Computed values

Calculations on a Si(110) substrate with a SiO2 interfacial layer (IL) under HfO2 (interface 4, the lower (110) face of Si against SiO2) with HISS (remark: one small model of the interface; the same calculation in HSE06 missed its lab check) yield a valence band offset (VBM of Si less that of amorphous SiO2) of 4.08 eV and a conduction band offset (CBM of amorphous SiO2 less that of Si) of 3.06 eV.